First-principles data

compound; space group; method; result
cubic W3Sn; #223; r2SCAN+SOC; mean density of states in a window of roughly ±0.2 eV centred on EF 0.496 states/eV per atom
rhombohedral BaHfP2; #166; DFT (PBEsol); "mean density of states in a window of roughly ±0.2 eV centred on EF 0.190 states/eV per atom; average Fermi velocity 5.631 10⁵ m/s; Voigt–Reuss–Hill shear modulus 45.73 GPa; VRH-averaged elastic modulus E 114.7 GPa; c11 126.6 GPa; c12 36.89 GPa"